formula & symmetry & functional & formation energy from the elements [eV/atom] \\
\hline
tetragonal TiNb2Rh9 & P4/mmm, #123 & DFT (r2SCAN) & -0.61 \\
triclinic C13H13NO & P-1, #2 & r2SCAN+rVV10 & -0.10 \\